Calculated properties

| Compound | Symmetry | Method | Result |
|---|---|---|---|
| GeMoTe6 | C2/m | r²SCAN+rVV10 | DOS at the Fermi level (SOC included) 0.37 per eV per atom |
| Zr3Au4Zn2 | C2/m, No. 12 | r²SCAN | atomic volume 17.8 Å^3/atom |
| ZnSn2Se4 | C2 | r²SCAN+rVV10 | bulk modulus 31 GPa |
| Y2ScZnO | P4/mmm | r²SCAN | NN Sc–O separation 2.19 Å; NN Y–O separation 2.35 Å; NN Y–Zn separation 3.22 Å |
| Hf3ZrN2 | C2/m, No. 12 | r²SCAN | interstitial electron count per f.u. 0.33 |
| NdCuGa3 | I4mm | r²SCAN | second-order elastic constant C11 149 GPa; second-order elastic constant C12 45.5 GPa; second-order elastic constant C13 73.6 GPa; second-order elastic constant C33 140 GPa; second-order elastic constant C44 59.1 GPa; second-order elastic constant C66 56.1 GPa |
| Y2GeTe | R3m | HSE06 | computed E_g 0.00 eV |
| CsTbZnSe3 | Cmcm | r²SCAN+rVV10 shifted to the HSE06 gap | n (E ∥ a, λ = 589 nm) 2.47; b-axis refractive index at 589 nm 2.33; n_c(589 nm) 2.48 |
| RbNp2Cl6 | P-1, No. 2 | r²SCAN+rVV10 | E_hull 90 meV atom⁻¹; atomization energy per atom 4.38 eV atom⁻¹; crystal density 4.64 g/cm3; formation energy E_f calculated with spin–orbit coupling (SOC) -2.255 eV atom⁻¹ |
| NaLi3ZnTeO6 | C2 | r²SCAN | energy offset between the first and second valence bands 0.01 eV |
| Pb2BiVO6 | Pnma, No. 62 | r²SCAN | electric field gradient V_zz at Bi -33.1 ×10²¹ V/m²; η_Q(Bi) 0.77; absolute value of the nuclear quadrupole coupling constant of bismuth 338 MHz; highest-frequency Bi NQR line 53.5 MHz; electric field gradient V_zz at V -3.34 ×10²¹ V/m²; η_Q(V) 0.45 |
| SrMgCu4 | F-43m, No. 216 | r²SCAN | unscreened Drude plasma energy 4.44 eV; lowest plasmon excitation energy 8.90 eV; negative of the ratio of the real to the imaginary part of the permittivity at 633 nm 0.98; fraction of incident sunlight absorbed by an opaque specimen 31 %; VLT (10 nm film) 37 %; mean interband ε″ (800–2500 nm) 36 |